Relaxed structures from a DFT study of a Si vacancy near the interface of HfO2/SiO2 on Si0.75Ge0.25(001) strained to Si

They can include metastable forms and reference structures, such as a clean host or a free molecule. Learned potentials proposed many of the starting structures, and made any amorphous part.

A periodic cell (Ge22H4Hf33O130Si99), relaxed in r2SCAN:
288
Lattice="10.8885 0 0 0 10.8885 0 1.0626 -0.3853 38.1647" pbc="T T T"
Si 9.183 9.58 0.011
O 2.883 2.732 0.064
Si 4.019 3.897 0.226
O 8.493 8.152 0.159
Si 1.644 1.695 0.316
Si 4.281 9.483 0.287
Si 2.159 7.359 0.417
Si 7.498 1.887 0.49
Si 9.195 3.608 0.512
Si 7.347 6.981 0.459
Si 5.674 2.818 1.639
Ge 2.815 10.843 1.551
Si 8.428 0.132 1.747
Ge 0.123 2.727 1.746
Si 3.026 5.531 1.652
Ge 5.696 8.177 1.66
Ge 8.506 5.46 1.821
Si 1.398 9.046 2.574
Si 4.296 1.333 2.898
Ge 1.555 4.198 3.026
Si 10.072 6.958 2.964
Si 7.022 4.097 3.11
Si 4.407 6.747 3.087
Ge 7.081 9.538 3.067
Si 9.861 1.26 3.18
Ge 2.947 2.678 4.34
Si 2.886 8.109 4.258
Si 0.322 10.593 4.261
Si 5.616 0.019 4.362
Si 8.393 2.665 4.423
Ge 8.479 8.05 4.39
Si 5.7 5.403 4.501
Si 0.179 5.478 4.461
Si 1.585 1.209 5.679
Si 7.008 1.319 5.735
Si 1.613 6.775 5.738
Si 4.26 9.477 5.692
Si 9.797 9.464 5.748
Si 4.29 4.041 5.761
Si 9.769 4.029 5.79
Si 7.055 6.77 5.827
Si 2.975 -0.026 7.114
Ge 8.4 -0.049 7.107
Si 0.237 2.607 7.098
Ge 5.644 2.665 7.131
Ge 2.948 5.417 7.15
Ge 0.229 8.088 7.148
Si 5.646 8.139 7.124
Si 8.431 5.408 7.168
Si 4.307 1.305 8.545
Si 9.763 1.307 8.514
Si 1.568 4.01 8.494
Ge 7.021 4.064 8.537
Si 4.338 6.766 8.536
Ge 1.598 9.51 8.527
Si 7.024 9.476 8.513
Si 9.756 6.744 8.574
Si 11.06 -0.061 9.899
Si 5.711 -0.031 9.898
Ge 8.384 2.643 9.936
Si 2.969 2.726 9.875
Si 5.654 5.416 9.936
Si 11.123 5.37 9.908
Ge 2.983 8.12 9.946
Si 8.377 8.126 9.912
Si 1.573 1.338 11.12
Si 4.325 4.055 11.337
Si 9.726 4.06 11.268
Si 1.579 6.738 11.301
Si 7.009 6.777 11.275
Si 4.397 9.51 11.271
Si 9.71 9.484 11.333
Si 7.017 1.284 11.373
Ge 2.98 0.053 12.499
Ge 11.075 2.605 12.533
Si 5.679 2.676 12.745
Ge 8.358 5.424 12.683
Si 2.994 5.476 12.688
Ge 5.701 8.137 12.735
Si 11.111 8.115 12.66
Si 8.352 -0.08 12.781
Ge 1.576 4.021 13.875
Si 1.657 9.539 13.859
Si 4.303 1.284 14.07
Si 9.777 1.27 14.054
Si 6.997 4.052 14.148
Si 9.761 6.799 14.075
Si 4.248 6.862 14.174
Ge 7.047 9.472 14.337
Si 2.651 2.454 15.226
Si 10.932 5.159 15.227
Si 0.555 0.124 15.283
Si 8.721 2.92 15.316
Si 3.265 8.723 15.349
Si 5.851 5.711 15.438
Si 5.067 10.366 15.39
Si 8.265 7.786 15.62
O 1.585 1.318 15.729
O 9.83 4.049 15.797
O 7.08 6.696 15.883
H 0.811 5.764 16.338
O 3.06 3.26 16.577
O 8.183 2.158 16.663
O 11.193 10.201 16.695
H 5.307 -0.095 16.8
O 2.486 8.619 16.828
O 5.12 5.374 16.862
O 8.902 8.04 17.121
Si 1.279 9.33 17.677
O 6.488 3.533 18.048
Si 2.595 3.347 18.122
Si 7.867 2.69 18.158
O 1.073 3.949 18.248
O 10.033 5.88 18.166
Si 5.318 4.625 18.271
Si 9.79 7.47 18.362
O 11.224 8.217 18.381
O 9.233 3.436 18.66
O 2.677 1.872 18.753
O 3.832 4.184 18.788
Si 10.506 4.462 18.814
O 1.949 10.239 18.841
O 7.45 1.481 19.123
O 5.938 5.553 19.451
Si 2.048 0.73 19.688
O 9.011 7.721 19.796
O 11.433 1.254 20.049
O 6.647 10.068 20.154
Si 7.515 0.543 20.422
O 10.717 4.715 20.389
O 9.107 0.248 20.631
O 2.9 0.555 21.047
Si 6.365 5.179 20.97
Si 10.377 1.026 21.226
O 7.812 4.529 21.255
Si 9.186 7.984 21.391
Hf 5.978 8.795 21.478
O 5.263 4.152 21.61
O 6.355 6.653 21.673
O 7.047 1.221 21.806
O 3.234 5.755 21.846
O 10.345 8.955 21.765
Hf 9.701 4.463 21.994
O 10.017 2.414 22.068
O 4.126 8.231 22.066
O 7.837 8.559 22.211
O 2.826 3.141 22.336
O 9.309 6.576 22.251
O 1.528 7.694 22.33
Si 3.869 4.36 22.369
O 11.042 0.285 22.509
Si 2.993 7.183 22.55
O 5.385 10.271 22.744
Hf 3.115 1.037 22.953
O 11.268 4.816 23.321
Hf 0.674 9.237 23.298
Hf 7.556 6.632 23.495
O 2.566 9.955 23.465
Hf 6.555 0.858 23.695
O 4.876 1.958 23.741
O 1.57 1.823 23.917
O 3.819 4.59 24.031
O 6.442 5.012 24.003
Hf 10.414 1.551 24.126
O 8.835 4.869 24.123
O 8.386 1.989 24.174
O 3.324 7.202 24.226
O 5.857 7.616 24.209
Hf 4.421 9.195 24.293
Hf 1.818 3.836 24.354
O 11.436 7.836 24.836
Hf 10.403 6.043 24.901
O 10.609 10.614 24.903
O 8.697 7.458 24.952
O 6.189 10.161 25.064
O 3.686 0.354 25.225
Hf 7.479 3.614 25.187
Hf 5.01 5.93 25.167
O 10.974 3.079 25.437
O 1.351 5.49 25.642
O 6.552 1.686 25.708
Hf 4.511 2.215 25.876
O 2.688 3.027 26.089
O 5.561 4.022 26.117
Hf 2.134 7.324 26.186
O 3.688 8.785 26.196
O 6.661 6.298 26.504
O 3.734 6.03 26.7
O 8.572 9.788 26.687
O 9.758 6.013 26.777
Hf 6.793 -0.222 26.925
Hf 8.267 7.605 26.947
O 1.424 0.794 27.028
O 1.253 9.139 27.032
Hf 10.492 10.441 26.955
O 7.964 3.781 27.08
Hf 2.993 10.494 27.062
O 9.891 1.47 27.209
Hf 0.917 2.736 27.344
O 4.653 0.924 27.521
O 6.462 8.846 27.733
Hf 6.473 4.941 28.069
O 1.917 6.926 28.247
O 9.945 7.968 28.181
O 7.226 1.16 28.361
O 10.357 3.935 28.371
Hf 8.84 2.517 28.544
O 2.205 3.829 28.517
O 4.867 3.712 28.655
Hf 3.349 5.501 28.706
O 7.995 6.195 28.719
Hf 9.925 5.875 28.911
O 5.195 6.421 29.035
O 2.752 9.737 29.025
O 10.591 10.358 29.04
Hf 0.81 8.539 29.13
Hf 5.557 1.909 29.376
O 0.898 1.903 29.524
O 7.269 3.498 29.578
Hf 5.723 8.364 29.562
O 5.369 10.519 29.838
O 3.692 1.543 30.079
O 11.043 6.96 30.273
O 9.248 1.909 30.439
Hf 2.323 3.009 30.401
O 7.333 8.231 30.543
O 2.863 5.148 30.603
Hf 10.868 0.52 30.745
Hf 3.561 10.39 30.687
O 9.516 4.69 30.912
O 0.91 9.383 31.038
O 4.366 8.5 31.073
O 5.813 2.539 31.408
Hf 7.896 3.272 31.565
O 1.914 0.887 31.768
O 1.029 3.698 31.867
Si 10.55 4.522 32.133
Si 7.68 8.404 32.111
O 3.469 3.413 32.287
O 7.03 4.947 32.267
O 9.138 7.819 32.335
Hf 11.134 7.873 32.259
O 9.847 0.128 32.428
O 2.359 7.231 32.462
O 7.446 9.95 32.506
Si 4.807 2.622 32.691
Hf 2.487 5.208 32.722
O 7.763 1.721 32.785
O 11.21 5.83 32.807
O 6.471 7.596 32.94
O 3.169 9.866 32.862
Si 8.38 0.269 33.084
O 4.234 1.137 33.053
Hf 4.018 7.992 33.143
Si 2.715 0.504 33.154
O 9.715 3.608 33.225
O 4.676 5.97 33.171
Si 6.331 5.95 33.29
O 5.431 3.332 34.022
O 11.078 8.837 33.998
O 1.891 0.809 34.47
O 8.252 0.108 34.713
O 2.39 5.339 34.705
O 7.13 5.835 34.713
Si 9.957 3.474 34.885
O 3.355 7.747 35.013
O 11.486 2.918 35.212
O 9.147 7.531 35.339
O 8.754 2.564 35.432
O 9.636 4.97 35.401
Si 10.614 8.255 35.408
O 3.458 2.583 35.479
Si 5.09 2.824 35.549
Si 1.931 1.985 35.595
Si 8.461 6.085 35.622
Si 7.793 1.279 35.726
O 6.178 1.599 35.707
Si 2.346 6.638 35.682
O 11.708 7.169 35.842
O 10.572 9.412 36.611
O 5.407 3.841 36.786
O 1.857 1.27 37.042
O 8.16 0.799 37.219
O 7.956 6.02 37.16
O 2.616 6.243 37.25
H 10.736 3.619 37.337
H 6.082 9.685 37.301
O 4.345 7.919 37.872

A periodic cell (Ge22H4Hf33O130Si99, charge +1, net moment 1 μB), relaxed in r2SCAN:
288
Lattice="10.8885 0 0 0 10.8885 0 1.0626 -0.3853 38.1647" pbc="T T T"
O 2.815 2.775 0.122
Si 4.014 3.872 0.234
Si 2.338 6.946 0.166
Si 7.133 7.294 0.294
Si 1.544 1.775 0.379
Si 3.99 9.536 0.386
Si 9.126 3.773 0.485
Si 7.518 1.94 0.576
Si 5.633 2.844 1.62
Ge 8.453 5.77 1.649
Ge 2.63 0.052 1.675
Ge 5.511 8.277 1.685
Si 8.483 0.196 1.758
Ge 10.913 2.869 1.759
Si 3.072 5.502 1.758
Si 4.238 1.404 2.943
Si 10.058 7.145 2.928
Si 7.013 4.279 2.993
Si 1.297 9.355 2.991
Ge 7.002 9.669 3.018
Ge 1.487 4.261 3.071
Si 9.836 1.39 3.227
Si 4.309 6.896 3.178
Si 5.592 0.123 4.392
Ge 2.933 2.798 4.383
Si 8.351 2.839 4.382
Si 0.172 5.662 4.443
Ge 8.454 8.241 4.358
Si 2.859 8.282 4.413
Si 0.281 -0.022 4.497
Si 5.684 5.521 4.48
Si 6.97 1.484 5.724
Si 1.583 1.424 5.821
Si 4.274 4.184 5.778
Si 9.736 4.197 5.768
Si 1.568 6.917 5.807
Si 7.054 6.904 5.803
Si 4.271 9.618 5.782
Si 9.718 9.626 5.817
Ge 8.332 0.118 7.144
Ge 5.609 2.796 7.149
Si 2.963 0.111 7.186
Si 0.203 2.813 7.15
Ge 2.921 5.548 7.178
Si 8.403 5.549 7.172
Ge 11.055 8.23 7.189
Si 5.658 8.261 7.156
Si 9.732 1.459 8.532
Si 1.547 4.167 8.548
Ge 6.998 4.194 8.547
Si 4.295 1.44 8.593
Si 4.327 6.891 8.554
Si 9.717 6.87 8.608
Ge 1.564 9.637 8.56
Si 7 9.613 8.555
Si 5.683 0.09 9.939
Si 11.027 0.075 9.916
Si 2.944 2.855 9.906
Si 11.094 5.512 9.947
Si 8.352 8.258 9.942
Ge 8.353 2.775 9.96
Si 5.632 5.537 9.955
Ge 2.96 8.239 9.963
Si 1.548 1.461 11.139
Si 9.702 4.182 11.291
Si 1.557 6.865 11.33
Si 6.983 6.9 11.294
Si 4.368 9.623 11.297
Si 6.997 1.403 11.399
Si 4.304 4.175 11.361
Si 9.687 9.61 11.356
Ge 2.949 0.165 12.512
Ge 11.05 2.72 12.552
Ge 8.332 5.541 12.697
Si 2.967 5.588 12.709
Si 11.087 8.237 12.682
Si 8.326 0.034 12.806
Si 5.652 2.787 12.764
Ge 5.676 8.249 12.76
Ge 1.557 4.126 13.896
Si 1.64 9.647 13.874
Si 4.28 1.382 14.081
Si 9.764 1.372 14.068
Si 9.74 6.906 14.088
Si 6.982 4.156 14.156
Si 4.231 6.958 14.191
Ge 7.026 9.579 14.363
Si 2.63 2.545 15.236
Si 10.911 5.263 15.245
Si 0.536 0.218 15.302
Si 8.704 3.018 15.321
Si 3.246 8.81 15.353
Si 5.04 10.467 15.411
Si 5.832 5.797 15.452
Si 8.242 7.88 15.636
O 1.559 1.416 15.746
O 9.807 4.151 15.805
O 7.049 6.799 15.886
H 0.791 5.871 16.351
O 8.155 2.234 16.647
O 3.061 3.34 16.582
O 11.171 10.274 16.7
H 5.272 0.015 16.818
O 2.448 8.665 16.811
O 5.12 5.425 16.871
O 8.883 8.104 17.136
Si 1.255 9.383 17.671
Si 2.58 3.406 18.125
O 6.444 3.541 18.07
Si 7.843 2.726 18.157
O 1.051 3.989 18.227
O 10.023 5.927 18.162
Si 5.3 4.664 18.277
Si 9.774 7.515 18.367
O 11.201 8.276 18.383
O 9.206 3.485 18.65
O 2.679 1.926 18.744
O 3.808 4.252 18.797
Si 10.486 4.502 18.803
O 1.957 10.283 18.817
O 7.464 1.487 19.101
O 5.942 5.585 19.449
Si 2.059 0.77 19.668
O 8.99 7.737 19.8
O 11.443 1.283 20.035
O 6.665 10.06 20.123
Si 7.53 0.537 20.392
O 10.713 4.735 20.378
O 9.123 0.24 20.596
O 2.92 0.565 21.016
Si 6.372 5.173 20.958
Si 10.387 1.02 21.201
O 7.816 4.518 21.236
Si 9.179 7.976 21.395
Hf 5.991 8.782 21.443
O 5.27 4.135 21.583
O 6.364 6.639 21.677
O 7.063 1.204 21.782
O 3.239 5.733 21.82
O 10.344 8.941 21.762
Hf 9.702 4.446 21.978
O 10.02 2.399 22.055
O 4.149 8.205 22.068
O 9.308 6.563 22.246
O 7.832 8.553 22.214
O 2.832 3.12 22.316
Si 3.876 4.338 22.341
O 1.543 7.68 22.299
O 11.058 0.269 22.477
Si 3.002 7.157 22.529
O 5.389 10.251 22.712
Hf 3.13 1.011 22.925
O 11.278 4.791 23.3
Hf 0.688 9.215 23.276
O 2.581 9.935 23.439
Hf 7.558 6.602 23.487
Hf 6.566 0.829 23.666
O 4.884 1.928 23.725
O 1.584 1.792 23.895
O 3.83 4.564 24.004
O 6.454 4.969 23.985
Hf 10.425 1.52 24.096
O 8.844 4.836 24.105
O 8.397 1.956 24.158
O 3.327 7.168 24.206
O 5.866 7.573 24.221
Hf 1.833 3.803 24.325
Hf 4.435 9.159 24.263
O 11.451 7.801 24.809
Hf 10.416 6.008 24.873
O 8.712 7.423 24.941
O 10.624 10.58 24.874
O 6.212 10.119 25.022
Hf 5.023 5.884 25.147
O 3.707 0.307 25.213
Hf 7.496 3.575 25.172
O 10.983 3.043 25.413
O 1.359 5.451 25.622
O 6.564 1.639 25.689
Hf 4.524 2.17 25.86
O 2.7 2.986 26.06
O 5.575 3.974 26.101
Hf 2.148 7.282 26.153
O 3.706 8.739 26.173
O 6.685 6.23 26.491
O 3.743 5.976 26.674
O 8.591 9.736 26.662
O 9.762 5.945 26.75
Hf 8.275 7.553 26.923
Hf 10.509 10.387 26.921
Hf 6.812 10.615 26.881
O 1.441 0.742 27.008
O 1.268 9.085 27.008
Hf 3.013 10.443 27.04
O 7.976 3.71 27.076
O 9.909 1.415 27.185
Hf 0.923 2.679 27.301
O 4.668 0.872 27.507
O 6.476 8.786 27.687
Hf 6.488 4.872 28.051
O 9.957 7.901 28.149
O 1.93 6.861 28.22
O 7.244 1.087 28.337
O 10.368 3.863 28.363
Hf 8.855 2.442 28.53
O 2.215 3.744 28.493
O 4.88 3.637 28.634
Hf 3.357 5.424 28.656
O 8.007 6.119 28.715
Hf 9.936 5.807 28.863
O 5.198 6.354 29.008
O 2.764 9.672 29.001
O 10.603 10.29 29.01
Hf 0.822 8.47 29.093
Hf 5.575 1.829 29.349
O 0.9 1.827 29.527
Hf 5.741 8.3 29.509
O 7.271 3.404 29.571
O 5.379 10.447 29.805
O 3.707 1.465 30.069
O 11.042 6.883 30.236
O 9.237 1.797 30.432
Hf 2.338 2.92 30.373
O 7.358 8.182 30.491
O 2.88 5.052 30.561
Hf 10.877 0.431 30.721
Hf 3.571 10.319 30.659
O 9.513 4.552 30.94
O 4.392 8.43 31.032
O 0.924 9.306 31.003
O 5.847 2.401 31.414
Hf 7.905 3.163 31.546
O 1.92 0.805 31.771
O 1.058 3.614 31.861
Si 10.563 4.415 32.146
Si 7.686 8.348 32.059
O 7.025 4.838 32.232
Hf 11.141 7.784 32.209
O 3.523 3.336 32.293
O 9.147 7.789 32.324
O 9.868 0.009 32.423
O 2.388 7.146 32.379
O 7.43 9.889 32.474
Hf 2.502 5.126 32.635
Si 4.838 2.506 32.695
O 7.822 1.65 32.844
O 11.204 5.758 32.756
O 3.176 9.77 32.837
O 6.476 7.515 32.869
Si 8.401 0.171 33.061
Si 2.723 0.404 33.147
O 4.242 1.033 33.056
Hf 4.044 7.903 33.057
O 4.698 5.873 33.161
Si 6.353 5.872 33.237
O 9.779 3.514 33.29
O 11.216 8.679 33.982
O 5.512 3.142 34.05
O 1.929 0.714 34.489
O 2.261 5.314 34.596
O 7.191 5.777 34.639
O 8.277 -0.059 34.702
Si 10.036 3.371 34.931
O 3.401 7.669 34.954
O 11.583 2.865 35.239
O 9.285 7.404 35.3
Si 10.693 8.234 35.419
O 8.934 2.346 35.539
O 3.557 2.416 35.531
O 9.609 4.829 35.488
Si 1.996 1.891 35.609
Si 5.184 2.692 35.587
Si 8.49 6.021 35.588
Si 2.359 6.586 35.573
Si 7.929 1.099 35.751
O 6.349 1.52 35.881
O 11.837 7.266 36.048
O 10.456 9.541 36.424
O 5.432 3.767 36.798
O 2.827 5.904 37.012
O 1.847 1.227 37.079
O 7.865 6.078 37.089
O 8.45 0.431 37.253
H 10.771 3.573 37.311
H 5.705 9.747 37.353
Si 9.525 9.793 37.722
O 8.775 8.38 37.933
O 4.003 7.985 37.967

A periodic cell (Ge22H4Hf33O130Si99, charge +1, net moment 1 μB), relaxed in r2SCAN:
288
Lattice="10.8885 0 0 0 10.8885 0 1.0626 -0.3853 38.1647" pbc="T T T"
Si 9.141 9.577 0.005
O 2.873 2.732 0.092
Si 4.04 3.864 0.216
O 8.465 8.149 0.18
Si 1.615 1.715 0.319
Si 2.237 7.112 0.285
Si 4.188 9.474 0.298
Si 7.297 6.989 0.432
Si 7.494 1.871 0.473
Si 9.174 3.604 0.489
Ge 2.782 -0.01 1.566
Si 5.67 2.788 1.639
Ge 5.658 8.193 1.639
Si 8.446 0.141 1.742
Ge 0.096 2.75 1.746
Si 3.085 5.484 1.706
Ge 8.398 5.421 1.782
Si 1.424 9.246 2.771
Si 4.281 1.34 2.924
Ge 1.547 4.192 3.03
Ge 7.044 9.58 3.036
Si 6.968 4.088 3.132
Si 4.39 6.808 3.118
Si 9.876 6.825 3.051
Si 9.849 1.294 3.199
Si 2.903 8.187 4.325
Si 5.613 0.042 4.383
Ge 2.95 2.706 4.362
Si 8.38 2.694 4.436
Ge 8.435 8.143 4.411
Si 0.317 10.698 4.364
Si 5.684 5.442 4.514
Si 0.221 5.495 4.485
Si 1.592 1.283 5.747
Si 4.284 9.518 5.75
Si 6.999 1.351 5.756
Si 4.281 4.081 5.783
Si 9.758 4.064 5.804
Si 1.616 6.834 5.766
Si 7.05 6.799 5.846
Si 9.785 9.514 5.786
Ge 8.383 -0.011 7.14
Si 0.233 2.668 7.14
Ge 5.636 2.701 7.148
Si 2.981 0.015 7.153
Si 8.43 5.446 7.184
Ge 2.938 5.455 7.171
Ge 0.215 8.125 7.174
Si 5.659 8.174 7.164
Si 9.756 1.348 8.536
Si 1.565 4.059 8.53
Ge 1.593 9.546 8.548
Si 4.309 1.345 8.576
Ge 7.017 4.098 8.552
Si 4.337 6.797 8.557
Si 9.75 6.778 8.599
Si 7.026 9.511 8.552
Si 5.708 0.005 9.925
Si 11.056 -0.024 9.917
Si 2.968 2.765 9.898
Si 11.118 5.411 9.937
Si 8.379 8.16 9.94
Ge 8.379 2.679 9.957
Si 5.653 5.448 9.954
Ge 2.981 8.153 9.963
Si 1.571 1.373 11.136
Si 9.722 4.094 11.288
Si 1.577 6.775 11.322
Si 7.006 6.809 11.294
Si 4.394 9.542 11.289
Si 7.016 1.318 11.395
Si 4.325 4.088 11.358
Si 9.711 9.519 11.354
Ge 2.977 0.085 12.512
Ge 11.073 2.636 12.548
Si 2.993 5.509 12.704
Ge 8.354 5.456 12.7
Si 11.112 8.151 12.679
Si 8.35 -0.048 12.799
Si 5.677 2.707 12.764
Ge 5.699 8.17 12.752
Ge 1.576 4.052 13.887
Si 1.659 9.571 13.872
Si 4.302 1.311 14.083
Si 9.779 1.298 14.066
Si 9.76 6.829 14.086
Si 6.998 4.082 14.162
Si 4.248 6.891 14.186
Ge 7.046 9.503 14.354
Si 2.651 2.482 15.236
Si 10.935 5.191 15.24
Si 0.556 0.151 15.297
Si 8.723 2.948 15.325
Si 5.849 5.738 15.45
Si 3.266 8.748 15.359
Si 5.065 10.395 15.407
Si 8.265 7.814 15.631
O 1.582 1.348 15.735
O 9.832 4.079 15.799
O 7.077 6.727 15.882
H 0.819 5.798 16.344
O 3.066 3.29 16.578
O 8.181 2.176 16.659
O 11.193 10.219 16.699
H 5.308 -0.062 16.814
O 2.478 8.627 16.825
O 5.117 5.396 16.865
O 8.904 8.063 17.125
Si 1.278 9.343 17.682
O 6.473 3.535 18.036
Si 2.593 3.367 18.125
Si 7.859 2.703 18.158
O 1.067 3.958 18.234
O 10.035 5.893 18.152
Si 5.315 4.638 18.273
Si 9.79 7.481 18.366
O 11.223 8.232 18.384
O 2.685 1.887 18.742
O 9.223 3.456 18.652
O 3.827 4.209 18.791
Si 10.502 4.475 18.807
O 1.962 10.252 18.831
O 7.449 1.487 19.114
O 5.95 5.562 19.443
Si 2.059 0.744 19.679
O 9.006 7.721 19.793
O 11.444 1.265 20.036
O 6.658 10.065 20.136
Si 7.524 0.54 20.408
O 10.722 4.727 20.379
O 9.118 0.248 20.602
O 2.915 0.561 21.033
Si 6.375 5.18 20.961
Si 10.384 1.026 21.207
O 7.821 4.528 21.241
Si 9.19 7.984 21.387
Hf 5.988 8.794 21.463
O 5.272 4.148 21.592
O 6.365 6.652 21.666
O 10.353 8.954 21.747
O 7.062 1.213 21.795
O 3.242 5.751 21.826
Hf 9.707 4.459 21.983
O 10.022 2.411 22.052
O 4.138 8.227 22.055
O 9.317 6.575 22.244
O 7.843 8.56 22.207
O 2.835 3.138 22.321
Si 3.877 4.356 22.35
O 1.538 7.692 22.309
O 11.048 0.282 22.489
Si 3.001 7.178 22.531
O 5.39 10.269 22.728
Hf 3.128 1.032 22.94
O 11.278 4.812 23.304
Hf 0.683 9.233 23.279
O 2.575 9.952 23.449
Hf 7.564 6.628 23.485
Hf 6.565 0.85 23.681
O 4.887 1.954 23.73
O 1.578 1.816 23.898
O 3.829 4.586 24.011
O 6.453 5.002 23.986
Hf 10.422 1.543 24.104
O 8.844 4.861 24.108
O 8.394 1.983 24.16
O 3.33 7.196 24.208
O 5.865 7.607 24.201
Hf 1.83 3.829 24.331
Hf 4.429 9.186 24.274
O 11.446 7.829 24.816
Hf 10.413 6.034 24.882
O 8.709 7.451 24.94
O 10.619 10.607 24.885
O 6.199 10.15 25.046
Hf 5.02 5.92 25.146
O 3.696 0.345 25.212
Hf 7.491 3.605 25.171
O 10.981 3.073 25.416
O 1.36 5.481 25.625
O 6.563 1.674 25.698
Hf 4.522 2.206 25.862
O 2.698 3.017 26.066
O 5.572 4.012 26.103
Hf 2.141 7.318 26.161
O 3.698 8.775 26.18
O 6.675 6.281 26.488
O 3.742 6.021 26.677
O 8.584 9.775 26.67
O 9.766 5.996 26.76
Hf 6.804 -0.236 26.904
Hf 8.276 7.593 26.929
Hf 10.503 10.429 26.933
O 1.434 0.782 27.012
O 1.262 9.127 27.016
Hf 3.004 10.483 27.043
O 7.974 3.762 27.069
O 9.903 1.458 27.191
Hf 0.921 2.723 27.31
O 4.665 0.91 27.509
O 6.477 8.828 27.713
Hf 6.484 4.923 28.049
O 1.919 6.906 28.225
O 9.956 7.95 28.164
O 7.239 1.139 28.348
O 10.368 3.916 28.36
Hf 8.852 2.499 28.527
O 2.215 3.804 28.49
O 4.876 3.688 28.635
Hf 3.357 5.482 28.662
O 8.005 6.175 28.707
Hf 9.935 5.859 28.885
O 5.201 6.402 29.014
O 2.76 9.716 29.007
O 10.599 10.34 29.025
Hf 0.819 8.523 29.108
Hf 5.569 1.887 29.353
O 0.905 1.878 29.516
Hf 5.742 8.342 29.538
O 7.273 3.472 29.564
O 5.377 10.49 29.818
O 3.705 1.515 30.067
O 11.043 6.948 30.261
O 9.251 1.882 30.43
Hf 2.336 2.98 30.365
O 7.353 8.219 30.528
O 2.872 5.131 30.563
Hf 10.875 0.498 30.728
Hf 3.569 10.366 30.664
O 9.516 4.661 30.903
O 0.924 9.367 31.023
O 4.382 8.475 31.053
O 5.83 2.505 31.4
Hf 7.904 3.245 31.542
O 1.926 0.864 31.764
O 1.042 3.686 31.834
Si 10.558 4.501 32.114
Si 7.688 8.403 32.095
Hf 11.141 7.858 32.233
O 3.485 3.395 32.252
O 7.051 4.924 32.255
O 9.86 0.094 32.426
O 2.371 7.218 32.427
O 9.148 7.834 32.351
O 7.441 9.947 32.494
Hf 2.492 5.19 32.639
Si 4.816 2.605 32.674
O 7.787 1.713 32.797
O 11.212 5.817 32.777
O 6.481 7.585 32.919
O 3.195 9.847 32.857
Si 8.392 0.252 33.072
Si 2.73 0.483 33.144
O 4.241 1.13 33.069
O 4.694 5.947 33.138
Hf 4.037 7.967 33.098
O 9.745 3.587 33.225
Si 6.347 5.936 33.261
O 5.431 3.321 34.012
O 11.157 8.763 34.02
O 1.907 0.786 34.468
O 2.367 5.275 34.626
O 8.263 0.081 34.708
O 7.154 5.835 34.688
Si 9.973 3.45 34.874
O 3.388 7.679 34.987
O 11.495 2.894 35.229
O 8.776 2.537 35.442
O 9.645 4.939 35.413
O 9.207 7.498 35.366
Si 10.685 8.198 35.427
O 3.469 2.56 35.5
Si 5.098 2.806 35.531
Si 1.941 1.963 35.585
Si 8.478 6.066 35.603
Si 2.381 6.555 35.603
Si 7.804 1.258 35.708
O 6.191 1.587 35.706
O 11.781 7.131 35.928
O 10.626 9.37 36.634
O 5.415 3.816 36.788
O 1.855 1.257 37.046
O 2.745 6.015 37.126
O 7.936 6.02 37.138
O 8.154 0.77 37.214
H 10.73 3.651 37.335
H 5.931 9.689 37.287
O 4.22 7.921 37.899
